Calculated properties

crystal  case  functional  remark  shift of the onset of the O K-edge absorption (relative to the same atom without the defect) [eV]  shift of the centroid of the O K-edge absorption (relative to the same atom without the defect) [eV]
amorphous Ga-Zn-O with Ga:Zn = 1:2  O atom (neighbours Ga at 1.83 Å (which has 5 O), Zn at 1.92 Å (4 O), Zn at 1.93 Å (3 O); 2.93 Å from the defect) at an O vacancy (charge 0; the missing O was bonded to 1 Ga and 3 Zn; nearest metals Zn at 1.4 Å, Zn at 1.8 Å, Zn at 1.8 Å, Ga at 3.2 Å and Zn at 3.2 Å)  LAK with a full core hole on r²SCAN geometries  such values missed their lab check; a learned potential made the glass; includes a lasting rearrangement of the glass  0.41  0.03
low-density a-InGaZnO$_{4}$ model with ρ = 4.75 g·cm⁻³  O atom (neighbours Ga at 1.89 Å (which has 4 O), Ga at 1.91 Å (4 O), Zn at 1.95 Å (4 O); 2.12 Å from the defect) at an O vacancy (charge +2; the missing O was bonded to 2 In and 1 Ga; nearest metals Ga at 2.0 Å, In at 2.4 Å, Zn at 2.8 Å, Ga at 2.8 Å and In at 2.8 Å)  LAK with a full core hole on r²SCAN geometries  such values missed their lab check; a learned potential made the glass; includes a lasting rearrangement of the glass  0.29  -0.03